DFT results

GLLB-SC run on Ba2ZnTe2F2 (space group P-4m2) finished: average electron effective mass = 0.30 mₑ